First-principles data

DFT-r2SCAN run on HfVO4 (P2/c), neutral Li interstitial, 24-atom cell finished: displacement d_max of the most displaced host atom = 0.157 Å
PET-OMat-S (machine-learned potential) run on Sc2SiSe (R-3m), (10-10) surface, 10.9 Å film finished: E_surf = 1.42 J/m^2
TM run on NbWPd2Si2 (P21/m) finished: D(E) averaged from about 0.4 eV below to about 0.4 eV above EF = 0.473 states/eV per atom
DFT-PBEsol run on Au4InSn2 (Pbam, no. 55) finished: D(E) averaged from about 0.4 eV below to about 0.4 eV above EF = 0.350 states/eV per atom